Computed values

[PBE] Al4AsPSb2 [Pm], at 1.5 GPa (remark: without LO-TO splitting): top optical phonon = 405 cm-1
[PBEsol] NiO [P42/mmc], +2% uniaxial strain along [100]: energy relative to the unstrained cell = 2.570 meV/atom, uniaxial stress, positive in tension = 4.462 GPa
[LDA] tetragonal I2InTl [#123] (remark: doubtful): hole mass (harmonic mean over directions) = 0.232 m_e
[PBEsol] L10 NiFe [P4/mmm]: lattice constant a = 2.482 Å, lattice constant c = 3.529 Å, density = 8.745 g/cm³, mean distance to the nearest neighbour = 2.482 Å, shortest distance from Ni to its first shell of neighbours = 2.482 Å, longest distance from Ni to its first shell of neighbours = 2.489 Å; vs measured: a = 2.533, c = 3.582 Å (tetrataenite, X-ray diffraction); NiFe (tetrataenite, P4/mmm): density 8.28 g/cm³
[PBEsol] rhombohedral calcium cyanamide (CaCN2) [#166], (0001) plane strained biaxially by -0.5%: lowest optical phonon at the zone centre (negative if imaginary) = 251.0 cm⁻¹, mean electronic relative permittivity = 3.466, long-wavelength refractive index (mean over directions) = 1.862
[PBE] orthorhombic AlGa2NSb2 [#44]: density = 5.275 g/cm³, mean distance to the nearest neighbour = 2.348 Å, lattice constant a = 3.307 Å, lattice constant b = 4.319 Å, lattice constant c = 18.68 Å, mean distance from the N site to its 4 nearest neighbours = 2.058 Å
[RPBE] HfSeTe, sheet, +1.2% biaxial strain in its plane: energy relative to the unstrained cell = 2.697 meV/atom, mean in-plane stress, positive in tension = 0.805 N/m
[SevenNet-l3i5 (machine-learned potential)] rhombohedral ordered In1.5Al0.5O3 [#146]: bulk modulus = 164 GPa
[PBEsol] trigonal Ce2O6Zr [#164]: energy of formation = -3.47 eV/atom
[PET-OMat-S (machine-learned potential)] monoclinic C3Ge3Si5Ta [#6] (remark: without LO-TO splitting): top optical phonon = 788 cm-1
[PBEsol] tetragonal CaCd2 [#139]: volume = 24.4 Å³/atom
[EAM (force field)] tetragonal Co3Ni3Pt2 [#115]: shear modulus (Hill average) = 60.56 GPa, Young's modulus (Hill average) = 165.0 GPa, elastic constant C11 = 242.3 GPa, elastic constant C12 = 179.2 GPa, elastic constant C13 = 179.1 GPa, elastic constant C33 = 241.9 GPa